DFT results

At the PBE level, Ca2Pb3SnSb2 [P-4m2] (+2.25% shear strain between [110] and [001]) shows a theoretical band gap of 0.00 eV.